We ran PBEsol+D3(BJ) on a Sn(Al) center (site 3 of 4) in Al4TeSeS2 (P3m1) (1 in 16) (remark: doubtful: it includes the strain energy of another functional's geometry) and found that its energy of substitution is 0.73 eV.